single W adatom on Mo(110) with Ti in a quarter of its top layer by GGA-PBEsol (remark: not checked against measurements; the added element's arrangement is assumed) → ΔE_hop, easy direction 1.334 eV
a single Mo adatom on Ru(0001) with a quarter monolayer of I by RPBE (remark: not checked against measurements; the added element's arrangement is assumed) → ΔE_hop, easy direction 0.518 eV
single W adatom on Cu(100) with Ni in a quarter of its top layer by r2SCAN+rVV10 (remark: not checked against measurements; a lower route may have been missed; functionals disagree on its spin; the added element's arrangement is assumed) → ΔE_hop, easy direction 1.253 eV
isolated Au adatom on Ir(111) under 1.5% biaxial compressive strain by r2SCAN+rVV10 (remark: not checked against measurements) → ΔE_hop, easy direction 0.160 eV
lone Pt adatom on a double pseudomorphic Ag layer supported on Pt(111) by RPBE (remark: not checked against measurements; the added element's arrangement is assumed) → ΔE_hop, easy direction 0.098 eV
single Al adatom on Al(111) with the in-plane lattice expanded by 3% in both directions by GGA-PBEsol (remark: not checked against measurements) → ΔE_hop, easy direction 0.049 eV
a single Co adatom on two layers of pseudomorphic W on Ta(110) by RPBE (remark: not checked against measurements; the added element's arrangement is assumed) → ΔE_hop, easy direction 0.534 eV